Computed values

PBEsol on HSE06 geometries run on cubic boron nitride, C at the N position next to C at the N position, charge +1, spin 1/2, about C2v symmetry, nucleus: B with 4 N at 1.56 to 1.57 Å, 2.82 Å from the atom with the most spin finished: a_iso(¹¹B) = -1.75 MHz, axial part b of the boron-11 hyperfine tensor (where A∥ = a + 2b) = -0.28 MHz, e²qQ/h for ¹¹B = -0.09 MHz, atomic spin population (Voronoi partitioning) = -0.001 electrons
HSE06 on r²SCAN geometries run on BAs:Si (F-43m, [Si] = 2.3×10²¹ cm⁻³, 6.25% of the B sublattice), periodically repeated neutral dopants, lattice constants fixed at the undoped r2SCAN values, no SOC (remark: not checked against measurements) finished: number of free electrons donated by each dopant atom = 1, calculated band gap Eg of the undoped host = 1.820 eV
r2SCAN run on Cr segregant at the N-terminated Ru(0001)/TiN(111) coincidence interface, one impurity atom per 1.01 nm², near-coincidence match of 16:13 surface cells, in-plane rotation 13.9°, misfit accommodated by straining TiN 0.3% and 0.3% (remark: not checked against measurements; an idealized interface, with no sites tried inside the TiN) finished: segregation energy at the most stable site, relative to a substitutional site in bulk Ru (negative = favorable segregation) = -1.03 eV
r2SCAN run on carbon in #227, interstitial H atom next to Ge on a lattice site, total spin moment of 0 μB in the +1 charge state and 1 μB in the 0 charge state (remark: it has rearranged away from the named sites; the pair isn't bound at some charges; such values missed their lab check) finished: structural relaxation energy of the q = +1 state from the atomic positions of the q = 0 state = 0.14 eV, mean number of phonons emitted (Huang–Rhys factor) on relaxing in charge state +1 from the charge 0 geometry = 2.3, effective phonon energy at charge +1, +1/0 configuration coordinate = 61 meV, structural relaxation energy of the q = 0 state from the atomic positions of the q = +1 state = 0.38 eV, mean number of phonons emitted (Huang–Rhys factor) on relaxing in charge state 0 from the charge +1 geometry = 3.8, effective phonon energy at charge 0, +1/0 configuration coordinate = 98 meV
r²SCAN+rVV10 run on α-quartz SiO2(0001) with 9.7 F per nm², etch step (*O)2SiF2 + Cl(g) → (*O)SiClF2 + *O• (Cl• breaking the Si-O back bond, from the Si side), 1.44 nm² cell (remark: not checked against measurements; without the halogen atom's spin-orbit coupling) finished: ΔE_ads before reaction (negative if bound) = -0.19 eV, energy of reaction, separated reactants to product = 1.00 eV
HSE06 run on rutile (titanium dioxide), Ru at the Ti position, total spin moment of 2 μB in the +2 charge state and 3 μB in the +1 charge state (remark: depends on the cell's size; such values missed their lab check) finished: PL FWHM (0 K, electron capture, initial charge +2) = 0.52 eV
rev-vdW-DF2//r²SCAN+rVV10 run on Ge(001)-(2×1)-H surface, reaction Si2H6(g) + H* → Si2H5* + H2(g) (exchange with a surface group; the molecule's Si atom gives one of its own H atoms to the leaving group, and takes the surface's) at a surface Ge atom, 2.56 nm² surface cell (remark: not checked against measurements) finished: adsorption energy of the reactant before it reacts (negative values mean binding) = -0.34 eV, reaction energy after desorption of the gaseous product, relative to the separated reactants = -0.49 eV, E_rxn with the gaseous product still adsorbed, relative to the separated reactants = -0.53 eV, desorption energy of the gaseous product = 0.05 eV
HSE06 (partly with r²SCAN force constants) + T-matrix and Boltzmann transport run on m-zirconia, oxygen monovacancy (V_O), O site with CN = 4, charge q = 0, directional average (remark: the same calculation in r2SCAN missed its lab check; the host's anharmonic force constants fit less well than usual; a lower structure may have been missed; this charge state may not be the stable one) finished: lattice thermal conductivity κL (300 K, 1e17 defects/cm³) = 10.6 W/m·K, phonon thermal conductivity at 300 K and a defect density of 1 × 10¹⁸ cm⁻³ = 10.6 W/m·K, phonon contribution to the thermal conductivity at 300 K with 1 × 10¹⁹ defects per cm³ = 10.6 W/m·K, κ_latt(300 K) at a defect concentration of 1×10²⁰ cm⁻³ = 10.2 W/m·K, 300 K lattice thermal conductivity at a defect density of 1E21 cm-3 = 7.89 W/m·K
HSE06 run on ordered Ga0.25Al0.75P in #215, Ru at the Al position, ordered alloy, chemical potentials referenced to the elemental phases (remark: a hybrid suits this metal reservoir poorly; not checked against measurements) finished: formation energy (EF = Eg/2) = 2.40 eV, most stable charge state with the Fermi level at midgap = 0.00 e, E_form at the VBM (q = +1) = 1.35 eV, E_form at the VBM (q = 0) = 2.40 eV, E_form at the VBM (q = -1) = 4.13 eV, E_form at the VBM (q = -2) = 6.36 eV
r2SCAN run on ordered Mg0.125Zn0.875Se in #216, interstitial H atom, ordered alloy finished: nearest-neighbour distance dNN of H (neighbour: Se), charge +1 = 1.49 Å, nearest-neighbour distance dNN of H (neighbour: Zn), charge -1 = 1.66 Å
r²SCAN on r²SCAN+rVV10 geometries run on TiN(111) with a mixed O/OH termination (O:OH = 2:1) filling all sites of the next N layer, surface O atom (bonded to 3 Ti; level with the adsorbate-free surface's top heavy atom) beside intact adsorbed TaCl5, coverage 1.08 × 10¹⁴ cm⁻² (remark: an idealized termination; a bond of the surface opens) finished: ground-state partial charge on O from Bader analysis = -1.21 e, atoms-in-molecules (AIM) charge on O with the core vacancy present and its charge counted = -0.78 e
G0W0@ωB97X-D3(BJ)//ωB97X-D3(BJ) run on gaseous In(SiMe3)Cl2, name: dichloro(trimethylsilyl)indium (remark: not checked against measurements) finished: ionisation energy of occupied level 8, counted from the highest, degenerate levels grouped = 14.5 eV, ionisation energy of occupied level 9, counted from the highest, degenerate levels grouped = 15.0 eV, ionisation energy of occupied level 10, counted from the highest, degenerate levels grouped = 15.3 eV, ionisation energy of occupied level 11, counted from the highest, degenerate levels grouped = 16.5 eV, ionisation energy of occupied level 12, counted from the highest, degenerate levels grouped = 22.7 eV, ionisation energy of occupied level 13, counted from the highest, degenerate levels grouped = 23.2 eV